First-principles data

| formula | space group | system | theory | formation energy [eV per atom] |
|---|---|---|---|---|
| In2ZnCu4Mn | P4/mmm, no. 123 | - | DFT-PBEsol | 0.1 |
| WRuO4 | Cmmm, no. 65 | (1,1) superlattice | RPA@r2SCAN | -1.6 |